First-principles data

In-Ga-Zn oxide (amorphous, 4:1:1 metal atomic ratio), interstitial H (charge -1; with two electrons trapped on metals) by r2SCAN meta-GGA (remark: not checked against measurements; a learned potential made the glass; without the cell's charged background, about 0.2 eV higher per unit of positive charge; with the core hole its sign may differ; some sites may ionize in a larger cell; some sites aren't minima in HSE06; some sites include a lasting rearrangement of the glass; most sites are probably less stable than at charge +1) → site-averaged initial-state chemical shift of the O 1s binding energy (mean for O up to 4 Å from the defect, OH groups excluded, relative to their own defect-free values, 16 defect sites) -0.06 eV, ΔBE(O 1s) (initial state, with defect minus without for the same atoms, mean over non-OH O at r ≤ 4 Å from the defect, min over 16 sites) -0.20 eV, initial-state chemical shift of the O 1s binding energy (average for O up to 4 Å from the defect, OH groups excluded, relative to their own defect-free values, upper end of the range over 16 sites) 0.11 eV
low-density non-crystalline InGaZnO₄ (mass density 5.24 g/cm³), O atom (bonded to 1 Ga and 2 Zn; 2.87 Å from the defect) at interstitial H (charge -1; as H on metal; nearest metals Zn at 1.6 Å, Zn at 1.8 Å, Zn at 3.3 Å, Ga at 3.4 Å and Ga at 3.7 Å) by r2SCAN meta-GGA (remark: not checked against measurements; a learned potential made the glass; usually not the lowest form at this charge; without the cell's charged background, about 0.2 eV higher per unit of positive charge; with the core hole its sign may differ) → O 1s binding energy shift in the initial-state approximation, relative to the O mean in the pristine film -0.10 eV, defect-induced initial-state shift in the O 1s binding energy of the same atom 0.08 eV
amorphous Ga-Zn oxide (Ga:Zn = 1:5), O atom (bonded to 1 Ga and 2 Zn; 2.40 Å from the defect) at interstitial H (charge -1; as a hydroxyl; nearest metals Zn at 2.4 Å, Zn at 2.4 Å, Zn at 2.4 Å, Ga at 2.9 Å and Zn at 2.9 Å) by r2SCAN meta-GGA (remark: not checked against measurements; a learned potential made the glass; metals trap two of the electrons, and in HSE06 such forms are almost never as stable as charge +1; without the cell's charged background, about 0.2 eV higher per unit of positive charge; with the core hole its sign may differ) → O 1s binding energy shift in the initial-state approximation, relative to the O mean in the pristine film -0.12 eV, defect-induced initial-state shift in the O 1s binding energy of the same atom 0.05 eV
In-Ga-Zn oxide (amorphous, 3:2:1 metal atomic ratio), O atom (bonded to 2 In and 1 Ga; 2.63 Å from the defect) at interstitial H (charge -1; as H on metal; nearest metals Ga at 1.6 Å, In at 2.5 Å, In at 2.7 Å, Ga at 3.2 Å and Ga at 3.3 Å) by r2SCAN meta-GGA (remark: not checked against measurements; a learned potential made the glass; usually not the lowest form at this charge; includes a lasting rearrangement of the glass; without the cell's charged background, about 0.2 eV higher per unit of positive charge; with the core hole its sign may differ) → O 1s binding energy shift in the initial-state approximation, relative to the O mean in the pristine film 0.27 eV, defect-induced initial-state shift in the O 1s binding energy of the same atom 0.17 eV
In-Ga-Zn oxide (amorphous, 1:3:2 metal atomic ratio), O atom (bonded to 3 In and 1 Zn; 3.16 Å from the defect) at an O vacancy (charge 0; the missing O was bonded to 1 In, 1 Ga and 1 Zn; nearest metals Ga at 1.4 Å, Zn at 1.6 Å, In at 2.4 Å, Ga at 3.1 Å and In at 3.4 Å) by r2SCAN meta-GGA (remark: not checked against measurements; a learned potential made the glass; with the core hole its sign may differ) → O 1s binding energy shift in the initial-state approximation, relative to the O mean in the pristine film -0.60 eV, defect-induced initial-state shift in the O 1s binding energy of the same atom 0.05 eV
In-Ga-Zn oxide (amorphous, 5:1:6 metal atomic ratio), O atom (bonded to 1 In and 3 Zn; 3.96 Å from the defect) at interstitial H (charge +1; as a hydroxyl; nearest metals Zn at 2.3 Å, Zn at 2.5 Å, In at 2.5 Å, In at 2.7 Å and In at 2.9 Å) by r2SCAN meta-GGA (remark: not checked against measurements; a learned potential made the glass; without the cell's charged background, about 0.2 eV higher per unit of positive charge; with the core hole its sign may differ) → O 1s binding energy shift in the initial-state approximation, relative to the O mean in the pristine film 0.05 eV, defect-induced initial-state shift in the O 1s binding energy of the same atom 0.10 eV
In-Ga-Zn oxide (amorphous, 1:1:2 metal atomic ratio), O atom (bonded to 1 In, 1 Ga and 2 Zn; 3.34 Å from the defect) at interstitial H (charge +1; as a hydroxyl; nearest metals Ga at 2.4 Å, Zn at 2.5 Å, Zn at 2.6 Å, Zn at 2.8 Å and Ga at 2.9 Å) by r2SCAN meta-GGA (remark: not checked against measurements; a learned potential made the glass; without the cell's charged background, about 0.2 eV higher per unit of positive charge; with the core hole its sign may differ) → O 1s binding energy shift in the initial-state approximation, relative to the O mean in the pristine film 0.76 eV, defect-induced initial-state shift in the O 1s binding energy of the same atom -0.04 eV
amorphous In-Ga oxide (In:Ga = 1:2), O atom (bonded to 1 In and 2 Ga; 2.82 Å from the defect) at an O vacancy holding one H (charge +1; as H on metal; the missing O was bonded to 1 In and 3 Ga; nearest metals Ga at 2.1 Å, Ga at 2.1 Å, In at 2.2 Å, Ga at 2.4 Å and Ga at 3.2 Å) by r2SCAN meta-GGA (remark: not checked against measurements; a learned potential made the glass; without the cell's charged background, about 0.2 eV higher per unit of positive charge; with the core hole its sign may differ) → O 1s binding energy shift in the initial-state approximation, relative to the O mean in the pristine film 0.48 eV, defect-induced initial-state shift in the O 1s binding energy of the same atom 0.01 eV
amorphous In-Ga-Zn oxide (In:Ga:Zn = 2:1:2), O atom (bonded to 1 In, 1 Ga and 1 Zn; 1.77 Å from the defect) at an O vacancy (charge +2; the missing O was bonded to 2 Ga and 1 Zn; nearest metals Zn at 2.1 Å, Ga at 2.3 Å, Ga at 2.8 Å, Zn at 3.1 Å and In at 3.1 Å) by r2SCAN meta-GGA (remark: not checked against measurements; a learned potential made the glass; without the cell's charged background, about 0.2 eV higher per unit of positive charge; with the core hole its sign may differ) → O 1s binding energy shift in the initial-state approximation, relative to the O mean in the pristine film 0.00 eV, defect-induced initial-state shift in the O 1s binding energy of the same atom 0.04 eV
amorphous In-Ga-Zn oxide (In:Ga:Zn = 1:3:6), O atom (bonded to 1 In, 1 Ga and 2 Zn; 2.94 Å from the defect) at an O vacancy holding one H (charge -1; as H on metal; the missing O was bonded to 1 In, 2 Ga and 1 Zn; nearest metals Ga at 1.7 Å, Ga at 1.7 Å, Zn at 1.9 Å, In at 2.6 Å and Ga at 3.2 Å) by r2SCAN meta-GGA (remark: not checked against measurements; a learned potential made the glass; metals trap two of the electrons, and in HSE06 such forms are almost never as stable as charge +1; without the cell's charged background, about 0.2 eV higher per unit of positive charge; with the core hole its sign may differ) → O 1s binding energy shift in the initial-state approximation, relative to the O mean in the pristine film 0.66 eV, defect-induced initial-state shift in the O 1s binding energy of the same atom -0.10 eV
In-Ga-Zn oxide (amorphous, 3:1:2 metal atomic ratio), O atom (bonded to 2 In and 1 Ga; 3.02 Å from the defect) at interstitial H (charge -1; as a hydroxyl; nearest metals Zn at 2.3 Å, In at 2.4 Å, In at 2.7 Å, In at 2.8 Å and In at 3.0 Å) by r2SCAN meta-GGA (remark: not checked against measurements; a learned potential made the glass; metals trap two of the electrons, and in HSE06 such forms are almost never as stable as charge +1; includes a lasting rearrangement of the glass; without the cell's charged background, about 0.2 eV higher per unit of positive charge; with the core hole its sign may differ) → O 1s binding energy shift in the initial-state approximation, relative to the O mean in the pristine film -0.11 eV, defect-induced initial-state shift in the O 1s binding energy of the same atom 0.07 eV